Simulation summary

Within HSE06 hybrid DFT, an interstitial W atom in rhombohedral Sb$_{2}$Te$_{3}$ (R-3m, No. 166) (remark: a lower state may be missing; a charge may not be stable; this method missed its lab check) is found to have a highest thermodynamically stable charge state of 2 e and a lowest stable charge state of 0.00 e.

Within DD-RSH-CAM, Bi on Al's site in Al2SbAs (P-4m2) (an ordered alloy) (remark: a further charge may be stable; a charge may not be stable) is found to have a highest thermodynamically stable charge state of 2 e.